Within a hydrogen-like model (on r2SCAN's band mass), an interstitial Na atom (Na(i)) in 3C-silicon carbide (remark: a hydrogen-like estimate) is found to have a defect's donor level, below the conduction-band bottom of 0.04 eV and a defect's deepest level, from the nearer band edge of 0.04 eV.
A substitutional Nb impurity at the W site (NbW) in tungsten dinitride (WN2) (space group P6_422) was studied in r2SCAN, against HSE06's band edges, where its defect's donor level, below the conduction-band bottom equals 1.11 eV, its defect's deepest level, from the nearer band edge equals 0.48 eV and its dopant acceptor level above the valence-band top equals 0.48 eV.
Mn on V's site in V2O5 (space group C2/m) was studied in r2SCAN+rVV10, against HSE06's band edges, where its defect's donor level, below the conduction-band bottom equals 1.85 eV, its defect's acceptor level, above the valence-band top equals 2.34 eV and its defect's deepest level, from the nearer band edge equals 1.28 eV.
Within a hydrogen-like model (on r2SCAN+rVV10's band mass), interstitial Na in trigonal Te (space group P3121) (remark: a hydrogen-like estimate) is found to have a defect's donor level, below the conduction-band bottom of 0.00 eV and a defect's deepest level, from the nearer band edge of 0.00 eV.
Within r2SCAN+rVV10, against HSE06's band edges, an interstitial Fe atom (Fe(i)) in Zn4Te3Se (space group P-43m) is found to have a defect's donor level, below the conduction-band bottom of 0.11 eV and a defect's deepest level, from the nearer band edge of 0.35 eV.
A substitutional Cu impurity at the Sn site (CuSn) in ZrSnO4 (space group Cmmm) was studied in r2SCAN, against HSE06's band edges, where its defect's donor level, below the conduction-band bottom equals 3.30 eV, its defect's acceptor level, above the valence-band top equals 0.59 eV and its defect's deepest level, from the nearer band edge equals 1.61 eV.
An interstitial P atom (P(i)) in Ag2In2Te3Se (space group C2) was studied in r2SCAN+rVV10, against HSE06's band edges, where its defect's donor level, below the conduction-band bottom equals 0.85 eV, its defect's acceptor level, above the valence-band top equals 0.81 eV and its defect's deepest level, from the nearer band edge equals 0.14 eV.
Within r2SCAN, against HSE06's band edges, a substitutional Ga impurity at the Ge site (GaGe) in Ag2CdGeS4 (space group Pna2_1) is found to have a defect's donor level, below the conduction-band bottom of 1.78 eV, a defect's acceptor level, above the valence-band top of 0.23 eV and a defect's deepest level, from the nearer band edge of 0.23 eV.
An interstitial Zn atom (Zn(i)) in monoclinic lanthanum tantalate was studied in r2SCAN, against HSE06's band edges, where its defect's donor level, below the conduction-band bottom equals 0.65 eV and its defect's deepest level, from the nearer band edge equals 0.65 eV.
B on Si's site in GeSiS4 (space group I-4) was studied in r2SCAN, against HSE06's band edges, where its defect's donor level, below the conduction-band bottom equals 2.76 eV, its defect's deepest level, from the nearer band edge equals 1.00 eV and its defect's acceptor level, above the valence-band top equals 1.00 eV.
An interstitial C atom (C(i)) in In3GaO6 (space group Ia-3) was studied in a hydrogen-like model (on r2SCAN's band mass) (remark: a hydrogen-like estimate), where its defect's donor level, below the conduction-band bottom equals 0.02 eV.
A substitutional Pd impurity at the B site (PdB) in boron carbide (B4C) (space group Cm) was studied in r2SCAN, against HSE06's band edges, where its defect's donor level, below the conduction-band bottom equals 2.76 eV, its defect's acceptor level, above the valence-band top equals 1.94 eV and its defect's deepest level, from the nearer band edge equals 1.86 eV.
Within r2SCAN, against HSE06's band edges, Mn on As's site in Ag3AsS4 (space group Pmn21) is found to have a defect's donor level, below the conduction-band bottom of 1.27 eV, a defect's acceptor level, above the valence-band top of 1.15 eV and a defect's deepest level, from the nearer band edge of 0.41 eV.
An interstitial Li atom (Li(i)) in α-bismuth tantalate was studied in r2SCAN, against HSE06's band edges, where its defect's donor level, below the conduction-band bottom equals 0.61 eV, its defect's acceptor level, above the valence-band top equals 3.84 eV and its defect's deepest level, from the nearer band edge equals 0.61 eV.
Interstitial H in PaTaO5 (space group C2/c) was studied in r2SCAN, against HSE06's band edges, where its defect's donor level, below the conduction-band bottom equals 0.63 eV, its defect's deepest level, from the nearer band edge equals 0.63 eV, its defect's acceptor level, above the valence-band top equals 3.92 eV and its formation energy of interstitial H⁺ at the valence-band top equals -2.22 eV.
Within a hydrogen-like model (on r2SCAN's band mass), an interstitial H atom (H(i)) in arsenopyrite-type iridium pernitride (remark: a hydrogen-like estimate) is found to have a defect's donor level, below the conduction-band bottom of 0.07 eV and a defect's deepest level, from the nearer band edge of 0.07 eV.
A substitutional B impurity at the Ge site (BGe) in Ag2GeS3 (space group Cmc2_1) was studied in r2SCAN, against HSE06's band edges, where its defect's donor level, below the conduction-band bottom equals 1.38 eV, its defect's acceptor level, above the valence-band top equals 0.25 eV and its defect's deepest level, from the nearer band edge equals 0.25 eV.
Within a hydrogen-like model (on r2SCAN+rVV10's band mass), an interstitial Li atom (Li(i)) in As2Te2Se (space group R-3m) (remark: a hydrogen-like estimate) is found to have a defect's donor level, below the conduction-band bottom of 0.00 eV and a defect's deepest level, from the nearer band edge of 0.00 eV.
Within r2SCAN+rVV10, against HSE06's band edges, an interstitial Zn atom (Zn(i)) in tetraarsenic trisulfide (As4S3) (space group Pnma) (remark: relaxed again to a volume 9% larger than its try's) is found to have a defect's donor level, below the conduction-band bottom of 1.32 eV, a defect's acceptor level, above the valence-band top of 2.30 eV and a defect's deepest level, from the nearer band edge of 1.32 eV.
A substitutional Cr impurity at the P site (CrP) in AgHgPO4 (space group Fdd2) was studied in r2SCAN, against HSE06's band edges, where its defect's donor level, below the conduction-band bottom equals 0.48 eV and its defect's deepest level, from the nearer band edge equals 0.48 eV.
A substitutional Ge impurity at the Ga site (GeGa) in GaAl7N8 (space group Cm) was studied in r2SCAN, against HSE06's band edges, where its defect's donor level, below the conduction-band bottom equals 0.65 eV and its defect's deepest level, from the nearer band edge equals 0.65 eV.
A substitutional Ni impurity at the Ag site (NiAg) in Ag2HgGeTe3S (space group Cm) was studied in r2SCAN+rVV10, against HSE06's band edges, where its defect's donor level, below the conduction-band bottom equals 0.41 eV, its defect's deepest level, from the nearer band edge equals 0.34 eV, its peak of the defect's emission equals 0.27 eV and its defect's classical barrier to capture equals 0.13 eV.
A substitutional Rh impurity at the Si site (RhSi) in 9R perovskite barium metasilicate was studied in r2SCAN, against HSE06's band edges, where its defect's donor level, below the conduction-band bottom equals 4.60 eV, its defect's acceptor level, above the valence-band top equals 1.30 eV and its defect's deepest level, from the nearer band edge equals 1.32 eV.
A substitutional Ge impurity at the Se site (GeSe) in MgBeSe2 (space group I-42d) was studied in r2SCAN, against HSE06's band edges, where its defect's donor level, below the conduction-band bottom equals 2.57 eV, its defect's acceptor level, above the valence-band top equals 2.10 eV and its defect's deepest level, from the nearer band edge equals 1.55 eV.